Calculated properties

Within r2SCAN, pentacopper silicide (Cu5Si) [No. 155] (on the lattice of Cu5Ge) is found to have a nearest-neighbor distance averaged over all atoms of 2.561 angstrom and a mean distance between the silicon site and the 12 closest atoms of 2.568 angstrom. ZrPd [No. 129] (on the lattice of TaPd) was studied in PBEsol+SOC (remark: doubtful), where its average v_F equals 3.662 10⁵ m/s.